DFT results

Crystal, Space group, Method, Volume per atom [Å3/atom]
monoclinic Mg5Hf13N16, P2/m, r2SCAN, 12.1